With PBEsol, we obtain for TiRh3In2 (P4/mmm) a ΔE_f of -0.59 eV per atom.
Calculations on tetragonal AlFeMnMo (No. 99) ((100) in-plane biaxial strain of +3.6%, no out-of-plane cell relaxation) with MACE-MPA-0 (machine-learned potential) (remark: without LO-TO splitting) yield a maximum zone-center phonon frequency (no LO-TO splitting) of 246 cm⁻¹.
Calculations on Y4MgAg (P4/mmm) with HSE06 yield a mean density of states in a window of roughly ±0.2 eV centred on E_F of 1.198 states/eV per atom.
With PET-OMAD-S (machine-learned potential), we obtain for orthorhombic Ga4S4SeTe (No. 44) a lowest optical phonon frequency at Γ (imaginary shown as negative) of 49.72 cm⁻¹.